Simulation summary

a single Pt adatom at an A step (with a square microfacet) of Cu(111); DFT-PBEsol (remark: the adatom is metastable, as it's lower once it enters or rearranges the surface); E_step − E_terrace (adatom at the lower step edge): -1.098 eV